Calculated properties

When Sb substituting for Si (next to 3 Ru, 4 Sc and 2 Ti) in Sc2TiRu3Si3 (Cm) (1 in 9) is calculated with HSE06, the density of states within about 0.4 eV of the Fermi level is 0.277 states/eV per atom.
When Al3InB4As8 (Cm, monoclinic) is calculated with MGGAC, the density of states within about 0.4 eV of the Fermi level is 0.031 states/eV per atom.
When BaHfP2 (C2/m) is calculated with LDA, the density of states within about 0.4 eV of the Fermi level is 0.225 states/eV per atom.
We ran PBEsol on the Fe_La⁰ defect in lanthanum orthoferrite (Imma, orthorhombic) (40-atom cell) and found that its density of states within about 0.4 eV of the Fermi level is 0.588 states/eV per atom, its spin polarisation near the Fermi level is -62.25 %, its net spin moment of the cell is 27.88 μB and its largest spin moment on one atom is 3.592 μB.
We ran HSE06 on Bi2GaHf6 (P-62m, hexagonal) and found that its density of states within about 0.4 eV of the Fermi level is 0.276 states/eV per atom, its shear modulus (Hill average) is 60.92 GPa, its Young's modulus (Hill average) is 155.3 GPa, its elastic constant C11 is 207.2 GPa, its elastic constant C12 is 85.48 GPa and its elastic constant C13 is 74.65 GPa.
When the V_Rh⁰ defect in PtRh2Fe (P4/mmm, tetragonal) (32-atom cell) is calculated with LDA (VWN), the density of states within about 0.4 eV of the Fermi level is 1.138 states/eV per atom, the spin polarisation near the Fermi level is 3.74 % and the largest spin moment on one atom is 3.091 μB.
We ran LDA on the Ca_Sr defect (12-fold site) in Sr3Ba11 (C2/m, monoclinic) (1 in 6) and found that its density of states within about 0.4 eV of the Fermi level is 1.822 states/eV per atom.
When a neutral Mn-on-Fe antisite in Hf2Mn3Fe (R-3m) (24-atom cell) is calculated with HSE06 (remark: doubtful: the average over energy may be far from the value at the Fermi level itself, and can even change the other way), the density of states within about 0.4 eV of the Fermi level is 0.364 states/eV per atom.
When the Sb_Al defect in CsCl-type iron monoaluminide (1 in 16) is calculated with PBEsol+SOC, the density of states within about 0.4 eV of the Fermi level is 1.130 states/eV per atom, the net spin moment of the cell is 8.521 μB, the largest spin moment on one atom is 0.731 μB and the largest orbital moment on one atom, in size is 0.042 μB.
When the Ti_Pd defect in cubic palladium diselenide (1 in 8) is calculated with TASK, the density of states within about 0.4 eV of the Fermi level is 0.590 states/eV per atom.
When Mo2V9 (C2/m, monoclinic) is calculated with r2SCAN, the density of states within about 0.4 eV of the Fermi level is 1.293 states/eV per atom.
When the V_Ge⁰ defect (site 1 of 3) in Ni6YGe6 (P-31m, trigonal) (39-atom cell) is calculated with HSE06, the density of states within about 0.4 eV of the Fermi level is 0.382 states/eV per atom.
We ran HSE06 on In2PtPd3Ca4 (P1, triclinic) and found that its density of states within about 0.4 eV of the Fermi level is 0.321 states/eV per atom and its energy of mixing from Ca2Pt2In and Ca2Pd2In in the C2/c structure is -1.602 meV/atom.
When ZnNaK2F6 (I4/m, tetragonal) is calculated with HISS, the density of states within about 0.4 eV of the Fermi level is 0.332 states/eV per atom.
We ran HSE06 on W2Ir2PO9 (Cm, monoclinic) (far pair) and found that its density of states within about 0.4 eV of the Fermi level is 0.216 states/eV per atom.
We ran r2SCAN on palladium monoselenide (P4_2/m, tetragonal) and found that its density of states within about 0.4 eV of the Fermi level is 0.340 states/eV per atom.
We ran PBEsol on the (0 1 0) facet of iridium monoboride (Pnma, orthorhombic) (3.8 Å film) and found that its density of states within about 0.4 eV of the Fermi level is 0.393 states/eV per atom.
We ran optPBE-vdW on B2 FeCo and found that its density of states within about 0.4 eV of the Fermi level is 0.922 states/eV per atom, its spin polarisation near the Fermi level is -67.59 % and its largest spin moment on one atom is 2.737 μB. When it is measured, the ordered moment is 2.9 μB (for Fe).
We ran HSE06 on the P_As defect in Sc5As4S (I4/m, tetragonal) (1 in 16) and found that its density of states within about 0.4 eV of the Fermi level is 0.192 states/eV per atom.
When CuCoIrSi (F-43m, cubic) is calculated with PBEsol, the density of states within about 0.4 eV of the Fermi level is 0.705 states/eV per atom.
We ran TPSS on Al4AuPdY2 (Amm2, orthorhombic) and found that its density of states within about 0.4 eV of the Fermi level is 0.304 states/eV per atom.
When Sn substituting for In in rock-salt InAs (Fm-3m) (1 in 16) is calculated with PBEsol, the density of states within about 0.4 eV of the Fermi level is 0.536 states/eV per atom.
We ran r2SCAN on the N_i⁰ defect in ZnAu11Ba (P-1, triclinic) (26-atom cell) and found that its density of states within about 0.4 eV of the Fermi level is 0.280 states/eV per atom.
When the Zn_Ni defect (site 1 of 5) in Ni7Pt4Fe5 (Pmmm, orthorhombic) (14.3% Zn) is calculated with vdW-DF2, the density of states within about 0.4 eV of the Fermi level is 0.832 states/eV per atom, the spin polarisation near the Fermi level is -54.20 %, the net spin moment of the cell is 19.27 μB and the largest spin moment on one atom is 2.894 μB.